DFT results

r2SCAN+rVV10 run on Si(111), with one H on each top Si atom, etch step (*Si)SiF3 + HF(g) + H2O(g) → *SiH + H2O(g) + SiF4(g) (HF breaking the last Si-Si back bond, with H2O as the proton's relay), 1.15 nm² cell finished: difference in outward supercell dipole between the transition state and the starting surface (TS minus surface) = 0.40 e Å, q_Hirshfeld(reacting F, TS) = -0.17 e, q_Hirshfeld(reacting O, TS) = -0.06 e, outward surface dipole change per cell from before to after the step, with any gas-phase product removed = 0.27 e Å
r2SCAN+rVV10 run on β-Si3N4(0001) with 6.0 × 10¹⁴ OH/cm² and 6.0 × 10¹⁴ NH/cm², etch step (*N)2(*NH)Si(OH) + HF(g) → (*N)(*NH)SiF(OH) + *NH (HF breaking the Si-N back bond (to *N), with a neighbouring group of the surface as the proton's relay), periodic slab with a lateral area of 1.50 nm² (remark: the surface is metastable, as it has a lower form) finished: change in outward dipole moment per cell from the initial surface to the adsorbed products = 0.13 e Å
r2SCAN+rVV10 run on α-cristobalite SiO2(101) slab terminated by 4.9 single Si–OH groups per nm² of surface, etch step (*O)GeF3 + HF(g) → *OH + GeF4(g) (HF breaking the last Ge-O back bond; once the site has reacted with 2 HF; Ge in place of the reacting Si atom; the site also has a dative bond to *OH), periodic slab with a lateral area of 1.63 nm² (remark: the reference surface relaxed to a lower form) finished: outward surface dipole change per cell from before to after the step, with any gas-phase product removed = 0.31 e Å